Calculations on a surface O atom (bonded to H and Ta, and to Ta of the adsorbate; level with the adsorbate-free surface's top heavy atom) beside the adsorbed product of the step O-H* + Ta(NMe2)5 → O-Ta(NMe2)4* + HNMe2 on amorphous Ta<sub>2</sub>O<sub>5</sub> surface with OH at an areal density of 4.7 nm⁻² (surface coverage 0.79 nm⁻²) with r²SCAN ΔSCF on r²SCAN+rVV10 geometries (remark: its lab check passed, but had no case like this; one small patch, and a learned potential made the glass; the surface is metastable, as it has a lower form; the product may have lower forms) yield a binding energy E<sub>b</sub> of the oxygen 1s level with respect to the vacuum level of the surface without adsorbates (calibrated to one measured line) of 536.64 eV, an E<sub>B</sub>(O 1s) − E<sub>B</sub>(substrate O 1s) of 1.40 eV, an initial-state contribution to the O 1s core-level shift relative to the substrate peak of 0.37 eV and a ΔBE_final(O 1s) vs. substrate peak of 1.03 eV.

With r²SCAN ΔSCF on r²SCAN+rVV10 geometries, we obtain for an O atom (bonded to O, and to Ga of the surface) of intact adsorbed O2 on clean (10-10) surface of GaN (surface coverage 1.01 nm⁻²) (remark: its lab check passed, but had no case like this; less sure, as electrons probably drifted into a level that the hole pulls down) a binding energy E<sub>b</sub> of the oxygen 1s level with respect to the vacuum level of the surface without adsorbates (calibrated to one measured line) of 535.91 eV.

With PBEsol ΔSCF on r²SCAN+rVV10 geometries, we obtain for an O atom (bonded to H and C; donating an H bond to O) of intact adsorbed acetylacetone (enol) on hydroxylated monoclinic HfO2(001), with 7.6 bridging OH per nm² (coverage 0.95 per nm²) (remark: its lab check passed, but had no case like this; at best metastable, as a reacted form is lower) a binding energy E<sub>b</sub> of the oxygen 1s level with respect to the vacuum level of the surface without adsorbates (calibrated to one measured line) of 537.98 eV and an E<sub>B</sub>(O 1s) − E<sub>B</sub>(substrate O 1s) of 2.57 eV.

With PBEsol ΔSCF on r²SCAN+rVV10 geometries, we obtain for a surface O atom (bonded to Ga and In, and to Ta of the adsorbate; 0.6 Å below the adsorbate-free surface's top heavy atom) beside the adsorbed product of the step O-H* + O-Ta(NMe2)4* → (O)2Ta(NMe2)3* + HNMe2 (earlier: Ta(NMe2)5 binds at O-H and loses NMe2 as HNMe2) on amorphous InGaZnO<sub>4</sub> surface with OH at an areal density of 6.9 nm⁻² (surface coverage 0.86 nm⁻²) (remark: its lab check passed, but had no case like this; one small patch, and a learned potential made the glass; the surface is metastable, as it has a lower form; the product may have lower forms) a binding energy E<sub>b</sub> of the oxygen 1s level with respect to the vacuum level of the surface without adsorbates (calibrated to one measured line) of 535.56 eV and an E<sub>B</sub>(O 1s) − E<sub>B</sub>(substrate O 1s) of 0.91 eV.

Calculations on a surface O atom (bonded to 2 Zr, and to Zr of the adsorbate; 0.3 Å below the adsorbate-free surface's top heavy atom) beside the adsorbed product of the step O-H* + (O)2Zr(NMe2)2* → (O)3Zr(NMe2)* + HNMe2 (earlier: Zr(NMe2)4 binds at O-H and loses NMe2 as HNMe2, then the grafted group loses NMe2 as HNMe2 to another O-H) on hydroxyl-covered monoclinic ZrO<sub>2</sub>(-111) with a bridging OH density of 4.5 × 10¹⁴ cm⁻² (surface coverage 0.75 nm⁻²) with HSE06 ΔSCF on r²SCAN+rVV10 geometries (remark: its lab check passed, but had no case like this; the product may have lower forms) yield a binding energy E<sub>b</sub> of the oxygen 1s level with respect to the vacuum level of the surface without adsorbates (calibrated to one measured line) of 534.44 eV and an E<sub>B</sub>(O 1s) − E<sub>B</sub>(substrate O 1s) of -0.20 eV.

Calculations on a surface O atom (bonded to H and Ga, and to Ga of the adsorbate; 0.3 Å below the adsorbate-free surface's top heavy atom) beside the adsorbed product of the step O-GaEt2* + N2O → O-GaEt(OEt)* + N2 (earlier: GaEt3 binds at O-H and loses Et as C2H6) on hydroxyl-terminated beta-Ga<sub>2</sub>O<sub>3</sub> (010) surface carrying 5.8 OH/nm² at terminal sites and 5.8 OH/nm² at bridging sites (surface coverage 0.73 nm⁻²) with HSE06 ΔSCF on r²SCAN+rVV10 geometries (remark: its lab check passed, but had no case like this; the product may have lower forms) yield a binding energy E<sub>b</sub> of the oxygen 1s level with respect to the vacuum level of the surface without adsorbates (calibrated to one measured line) of 537.85 eV and an E<sub>B</sub>(O 1s) − E<sub>B</sub>(substrate O 1s) of 2.10 eV.

With HSE06 ΔSCF on r²SCAN+rVV10 geometries, we obtain for a surface O atom (bonded to H and Al, and to B of the adsorbate; accepting an H bond from O; 0.1 Å below the adsorbate-free surface's top heavy atom; one of 2 alike) beside reacted BCl3 (split into BCl2 (on O) and Cl (on Al)) on hydroxylated α-Al<sub>2</sub>O<sub>3</sub>(0001) surface with 5.1 terminal and 5.1 bridging OH groups per nm² (surface coverage 0.73 nm⁻²) (remark: its lab check passed, but had no case like this; other products may be lower) a binding energy E<sub>b</sub> of the oxygen 1s level with respect to the vacuum level of the surface without adsorbates (calibrated to one measured line) of 538.96 eV and an E<sub>B</sub>(O 1s) − E<sub>B</sub>(substrate O 1s) of 2.47 eV.

Calculations on an O atom (in C4H10GaO3; bonded to H and O; donating an H bond to O) of the adsorbed product of the step O-GaEt2* + O3 → O-GaEt(CH2CH2-OOOH)* (earlier: GaEt3 binds at O-H and loses Et as C2H6) on SiO<sub>2</sub>(101) (α-cristobalite, single SiOH: 4.9 nm⁻²) (surface coverage 0.61 nm⁻²) with r²SCAN ΔSCF on r²SCAN+rVV10 geometries (remark: its lab check passed, but had no case like this; the product may have lower forms; less sure, as electrons probably drifted into a level that the hole pulls down) yield a binding energy E<sub>b</sub> of the oxygen 1s level with respect to the vacuum level of the surface without adsorbates (calibrated to one measured line) of 538.67 eV, an E<sub>B</sub>(O 1s) − E<sub>B</sub>(substrate O 1s) of 0.69 eV and a ΔBE_final(O 1s) vs. substrate peak of -0.33 eV.

With HSE06 ΔSCF on r²SCAN+rVV10 geometries, we obtain for a surface O atom (bonded to 2 H and Zn; donating 3 H bonds to O; 0.5 Å above the adsorbate-free surface's top heavy atom) beside reacted H2O2 (split into HO2 (on Zn) and H (on O)) on hydroxylated (0001) surface of wurtzite ZnO with 5.6 bridging OH groups per nm² (surface coverage 0.92 nm⁻²) (remark: the slab has an unscreened polarization field; the slab's own field lowers the top's lines by roughly 0.2 eV against the substrate's; other products may be lower) a binding energy E<sub>b</sub> of the oxygen 1s level with respect to the vacuum level of the surface without adsorbates (calibrated to one measured line) of 535.93 eV and an E<sub>B</sub>(O 1s) − E<sub>B</sub>(substrate O 1s) of 2.82 eV.

Calculations on an O atom (bonded to C, and to Ti of the surface) of intact adsorbed acetic acid on fluorinated anatase TiO<sub>2</sub> (101) with 5.2 terminal F per nm² plus 5.2 bridging F per nm² (surface coverage 0.86 nm⁻²) with PBEsol ΔSCF on r²SCAN+rVV10 geometries (remark: its lab check passed, but had no case like this) yield a binding energy E<sub>b</sub> of the oxygen 1s level with respect to the vacuum level of the surface without adsorbates (calibrated to one measured line) of 538.98 eV and an E<sub>B</sub>(O 1s) − E<sub>B</sub>(substrate O 1s) of 1.73 eV.

Calculations on an added O atom (bonded to 3 W at 2.03 to 2.08 Å; 1.3 Å outside the electrode's outer plane) at interstitial O (1.3 Å outside the electrode's outer plane) in a stack of amorphous HfO2 between W(110) electrodes with 6.2 more O per nm² with PBEsol ΔSCF on r²SCAN geometries (remark: atoms' shifts narrowly missed their lab check; one small model of the interface; the stack has a lower, rebuilt form; includes a wider rearrangement of the stack; the oxide's binding energies are probably too high) yield an O 1s core-electron binding energy (CEBE) from the Fermi level, with one-line calibration to experiment of 530.88 eV.

With r²SCAN ΔSCF on r²SCAN+rVV10 geometries, we obtain for an O atom (in CO; bonded to C) of reacted CO (inserted into a surface Ge-Si bond) on (OH + H)/Si<sub>0.5</sub>Ge<sub>0.5</sub>(100) (Si–OH and Ge–H on each dimer, alternate sides of the row) (surface coverage 0.82 nm⁻²) (remark: one random arrangement of the alloy; other products may be lower; less sure, as electrons probably drifted into a level that the hole pulls down) a binding energy E<sub>b</sub> of the oxygen 1s level with respect to the vacuum level of the surface without adsorbates (calibrated to one measured line) of 535.39 eV.

Calculations on an O atom (in C4O4W; bonded to C, and to 2 W of the surface) of the adsorbed product of the step W(CO)5* → W(CO)4* + CO* (earlier: W(CO)6 dissociates at its bond to CO) on uncovered (110) face of tungsten (surface coverage 0.88 nm⁻²) with r²SCAN ΔSCF on r²SCAN+rVV10 geometries (remark: its lab check passed, but had no case like this; the product may have lower forms) yield an E<sub>B</sub>(O 1s) (E<sub>F</sub> = 0, calibrated to one experimental line) of 531.12 eV.

With r²SCAN ΔSCF on r²SCAN+rVV10 geometries, we obtain for an O atom (in C4H9O; bonded to C, and to 2 Mo of the surface) of reacted Hf(OtBu)4 (split into C12H27HfO3 (on O) and C4H9O (on Mo)) on Mo(110) with half a monolayer of O adsorbed at three-fold hollows in a (2×1) pattern (surface coverage 0.55 nm⁻²) (remark: its lab check passed, but had no case like this; other products may be lower) an E<sub>B</sub>(O 1s) (E<sub>F</sub> = 0, calibrated to one experimental line) of 530.76 eV.

With PBEsol ΔSCF on r²SCAN+rVV10 geometries, we obtain for a surface O atom (bonded to N of the adsorbate; 1.7 Å above the adsorbate-free surface's top heavy atom) beside reacted NF3 (split into NO (with O from the slab, on O) and 3 × F (on In)) on clean bixbyite In<sub>2</sub>O<sub>3</sub>(111) surface (surface coverage 0.56 nm⁻²) (remark: its lab check passed, but had no case like this; other products may be lower; less sure, as electrons probably drifted into a level that the hole pulls down) a binding energy E<sub>b</sub> of the oxygen 1s level with respect to the vacuum level of the surface without adsorbates (calibrated to one measured line) of 538.76 eV and an E<sub>B</sub>(O 1s) − E<sub>B</sub>(substrate O 1s) of 3.65 eV.

With RPBE ΔSCF on r²SCAN+rVV10 geometries, we obtain for an O atom (bonded to P, and to Cu of the surface) of intact adsorbed POCl3 on uncovered (111) face of copper (surface coverage 1.14 nm⁻²) (remark: its lab check passed, but had no case like this; at best metastable, as a reacted form is lower) an E<sub>B</sub>(O 1s) (E<sub>F</sub> = 0, calibrated to one experimental line) of 531.81 eV.

With RPBE ΔSCF on r²SCAN+rVV10 geometries, we obtain for an O atom (in C5MoO5; bonded to C; O-C 1.13 Å) of reacted Mo(CO)6 (split into C5MoO5 (on Pt) and CO (on Pt)) on uncovered (111) face of platinum (surface coverage 0.94 nm⁻²) (remark: its lab check passed, but had no case like this; other products may be lower; a charge-transfer final state, so the main line may lie higher) an E<sub>B</sub>(O 1s) (E<sub>F</sub> = 0, calibrated to one experimental line) of 532.55 eV.

Calculations on an added O atom (bonded to 3 W at 2.06 to 2.17 Å and 1 Al at 2.17 Å; 1.4 Å outside the electrode's outer plane) at interstitial O (1.4 Å outside the electrode's outer plane) in a stack of W(110)/a-Al<sub>2</sub>O<sub>3</sub>/W(110) stack with 6.2 extra O atoms per nm² with LAK ΔSCF on r²SCAN geometries (remark: atoms' shifts narrowly missed their lab check; one small model of the interface; the stack has a lower, rebuilt form; the oxide's binding energies are probably too high) yield an O 1s core-electron binding energy (CEBE) from the Fermi level, with one-line calibration to experiment of 530.62 eV.

Calculations on a surface O atom (bonded to 4 Mg, and to Hf of the adsorbate; 0.4 Å above the adsorbate-free surface's top heavy atom) beside intact adsorbed Hf(NEtMe)4 on clean (100) surface of MgO (surface coverage 0.71 nm⁻²) with r²SCAN ΔSCF on r²SCAN+rVV10 geometries (remark: its lab check passed, but had no case like this) yield a binding energy E<sub>b</sub> of the oxygen 1s level with respect to the vacuum level of the surface without adsorbates (calibrated to one measured line) of 534.07 eV, an E<sub>B</sub>(O 1s) − E<sub>B</sub>(substrate O 1s) of 0.20 eV, an initial-state contribution to the O 1s core-level shift relative to the substrate peak of 0.81 eV and a ΔBE_final(O 1s) vs. substrate peak of -0.61 eV.

With PBEsol ΔSCF on r²SCAN+rVV10 geometries, we obtain for a surface O atom (bonded to H, and to Hf of the adsorbate; 0.2 Å below the adsorbate-free surface's top heavy atom) beside reacted Hf(NMe2)4 (turned into C8H26HfN4O (with H2O from the slab, on Ge and O)) on Ge(100)-(2×1), with one OH and one H on each dimer, and every OH on the same side of the row (coverage 0.78 per nm²) (remark: its lab check passed, but had no case like this; other products may be lower) a binding energy E<sub>b</sub> of the oxygen 1s level with respect to the vacuum level of the surface without adsorbates (calibrated to one measured line) of 534.78 eV.

With HSE06 ΔSCF on r²SCAN+rVV10 geometries, we obtain for an O atom (in CH3O3S; bonded to S; one of 2 alike) of reacted MeSO3H (split into CH3O3S (on Cu) and H (on O)) on bare Cu2O(111) (coverage 0.81 per nm²) (remark: its lab check passed, but had no case like this; another termination may be more stable; the surface is metastable, as it has a lower form; includes a rearrangement of the slab; other products may be lower) a binding energy E<sub>b</sub> of the oxygen 1s level with respect to the vacuum level of the surface without adsorbates (calibrated to one measured line) of 536.64 eV and an E<sub>B</sub>(O 1s) − E<sub>B</sub>(substrate O 1s) of 0.97 eV.